amorphous oxide of In and Zn in the atomic ratio 2:1, In atom (bonded to 5 O; 3.69 Å from the defect) at an O vacancy holding two H (charge 0; as two H on metals; the missing O was bonded to 4 In; nearest metals In at 1.9 Å, In at 2.1 Å, In at 2.4 Å, In at 2.6 Å and In at 3.4 Å)
functional: r2SCAN
remark: not checked against measurements; a learned potential made the glass; with the core hole its sign may differ
initial-state In 1s core-level shift (CLS) from the mean In binding energy in the defect-free film: -0.12 eV
initial-state In 1s core-level shift (CLS) from the same atom's binding energy in the pristine structure: 0.05 eV

amorphous oxide of In and Ga in the atomic ratio 1:1, In atom (bonded to 6 O; 2.73 Å from the defect) at an O vacancy holding one H (charge -1; as H on metal; the missing O was bonded to 3 In and 1 Ga; nearest metals Ga at 1.7 Å, In at 2.0 Å, In at 2.4 Å, In at 2.7 Å and In at 2.9 Å)
functional: r2SCAN
remark: not checked against measurements; a learned potential made the glass; the structure isn't a minimum in HSE06; it may ionize in a larger cell; metals trap two of the electrons, and in HSE06 such forms are almost never as stable as charge +1; without the cell's charged background, about 0.2 eV higher per unit of positive charge; with the core hole its sign may differ
initial-state In 1s core-level shift (CLS) from the mean In binding energy in the defect-free film: -0.18 eV
initial-state In 1s core-level shift (CLS) from the same atom's binding energy in the pristine structure: 0.03 eV

amorphous oxide of In and Ga in the atomic ratio 2:1, In atom (bonded to 6 O and 1 H; to 7 O without the defect; 2.29 Å from the defect) at an O vacancy holding two H (charge 0; as two H on metals; the missing O was bonded to 1 In and 2 Ga; nearest metals Ga at 2.0 Å, Ga at 2.1 Å, In at 2.4 Å, In at 2.9 Å and Ga at 3.6 Å)
functional: r2SCAN
remark: not checked against measurements; a learned potential made the glass; with the core hole its sign may differ
initial-state In 1s core-level shift (CLS) from the mean In binding energy in the defect-free film: 0.18 eV
initial-state In 1s core-level shift (CLS) from the same atom's binding energy in the pristine structure: 0.14 eV

amorphous oxide of In and Ga in the atomic ratio 3:1, In atom (bonded to 5 O and 1 H; to 6 O without the defect; 2.17 Å from the defect) at an O vacancy holding two H (charge +2; as one H on metal and a hydroxyl; the missing O was bonded to 3 In and 1 Ga; nearest metals Ga at 2.0 Å, In at 2.1 Å, In at 2.2 Å, In at 2.4 Å and In at 3.6 Å)
functional: r2SCAN
remark: not checked against measurements; a learned potential made the glass; without the cell's charged background, about 0.2 eV higher per unit of positive charge; with the core hole its sign may differ
initial-state In 1s core-level shift (CLS) from the mean In binding energy in the defect-free film: 0.25 eV
initial-state In 1s core-level shift (CLS) from the same atom's binding energy in the pristine structure: 0.51 eV

amorphous In-Ga oxide (In:Ga = 1:5), In atom (bonded to 5 O; 3.70 Å from the defect) at an O vacancy holding one H (charge +1; as H on metal; the missing O was bonded to 1 In and 2 Ga; nearest metals Ga at 1.7 Å, In at 2.1 Å, Ga at 2.3 Å, Ga at 3.2 Å and Ga at 3.4 Å)
functional: r2SCAN
remark: not checked against measurements; a learned potential made the glass; without the cell's charged background, about 0.2 eV higher per unit of positive charge; with the core hole its sign may differ
initial-state In 1s core-level shift (CLS) from the mean In binding energy in the defect-free film: 0.62 eV
initial-state In 1s core-level shift (CLS) from the same atom's binding energy in the pristine structure: 0.06 eV

a-InGaZnO (In:Ga:Zn = 3:1:2), In atom (bonded to 5 O; to 6 O without the defect; 2.09 Å from the defect) at an O vacancy with one H 2.8 Å away (charge -1; as H on metal; the missing O was bonded to 2 In, 1 Ga and 1 Zn; the metals nearest to the vacant site are In at 1.5 Å, In at 2.1 Å, Zn at 2.2 Å, Ga at 2.2 Å and Ga at 3.4 Å)
functional: r2SCAN
remark: not checked against measurements; a learned potential made the glass; metals trap two of the electrons, and in HSE06 such forms are almost never as stable as charge +1; without the cell's charged background, about 0.2 eV higher per unit of positive charge; with the core hole its sign may differ
initial-state In 1s core-level shift (CLS) from the mean In binding energy in the defect-free film: 0.10 eV
initial-state In 1s core-level shift (CLS) from the same atom's binding energy in the pristine structure: 0.34 eV

a-InGaZnO (In:Ga:Zn = 3:2:1), In atom (bonded to 5 O; to 6 O without the defect; 2.21 Å from the defect) at an O vacancy (charge +2; the missing O was bonded to 1 In and 2 Ga; nearest metals In at 2.2 Å, Ga at 2.4 Å, Ga at 3.2 Å, In at 3.7 Å and Ga at 3.8 Å)
functional: r2SCAN
remark: not checked against measurements; a learned potential made the glass; without the cell's charged background, about 0.2 eV higher per unit of positive charge; with the core hole its sign may differ
initial-state In 1s core-level shift (CLS) from the mean In binding energy in the defect-free film: 0.78 eV
initial-state In 1s core-level shift (CLS) from the same atom's binding energy in the pristine structure: 0.45 eV

amorphous oxide of In and Zn in the atomic ratio 5:1, In atom (bonded to 5 O; 3.35 Å from the defect) at interstitial H (charge -1; as H on metal; nearest metals In at 1.8 Å, In at 2.1 Å, In at 2.8 Å, In at 3.1 Å and In at 3.2 Å)
functional: r2SCAN
remark: not checked against measurements; a learned potential made the glass; usually not the lowest form at this charge; without the cell's charged background, about 0.2 eV higher per unit of positive charge; with the core hole its sign may differ
initial-state In 1s core-level shift (CLS) from the mean In binding energy in the defect-free film: -0.25 eV
initial-state In 1s core-level shift (CLS) from the same atom's binding energy in the pristine structure: -0.03 eV